Simulation summary

At the rev-vdW-DF2 level, freestanding 2H-MoS$_2$ monolayer with one S vacancy (remark: not checked against measurements) shows a formation energy in the 0 charge state from α-S of 2.83 eV, a neutral defect formation energy (Mo-rich) of 1.49 eV and a neutral defect formation energy (S-rich) of 2.83 eV.
According to rev-vdW-DF2, Hf adsorbed on free-standing single-layer 2H-WS$_2$ (remark: the same atoms are lower as another defect; not checked against measurements) has an E$_{form}$ of the neutral defect relative to bulk hcp Hf of 4.43 eV.